{"compound": "amorphous In-Zn mixed oxide with a molar In-to-Zn ratio of 1:2", "system": "24 In atoms, quenched sample no. 4, free of defects", "method": "r²SCAN", "remark": "not checked against measurements; a learned potential made the glass", "one-sigma scatter of initial-state 1s BE shifts among In atoms [eV]": 0.21, "lowest initial-state In 1s core-level shift (CLS) with respect to the mean binding energy [eV]": -0.38, "maximum ΔE_B(In 1s) (initial-state, relative to the atoms' mean) [eV]": 0.48}